1. BiGeS4 (C2/m): r2SCAN+rVV10 formation energy per atom -0.32 eV atom⁻¹
2. WBO4 (I41/amd): r2SCAN+U formation energy per atom -2.31 eV atom⁻¹